When a free-standing (111) film of 3 cation layers cut from polar orthorhombic (Pca21) HfO2 (polar axis c, in-plane lattice relaxed, with areas as cut, bare) is calculated with r2SCAN+rVV10 (remark: not checked against measurements; includes the effect of the field from its faces' net charge), the excess energy per surface area (mean of both faces, relative to the crystal) is 1.603 J/m² and the energy relative to the bulk monoclinic (P21/c) phase is 793.9 meV per cation.
When a free-standing (111) slab of polar orthorhombic (Pca21) ZrO$_{2}$ with 8 cation layers (bulk P along [001], 4 surface oxygen per face per 46 Å² cell replaced, each by 2 fluorine atoms) is calculated with r2SCAN+rVV10 (remark: not checked against measurements; includes the effect of the field from its faces' net charge), the excess energy per surface area (mean of both faces, relative to the crystal and free HF and H2O at 0 K) is -0.876 J/m², the energy relative to the bulk monoclinic (P21/c) phase and free HF and H2O at 0 K is -121.7 meV per cation and the energy change from the bare film (per O replaced by 2 F, taking up HF and giving off H2O, negative if favorable) is -1.826 eV.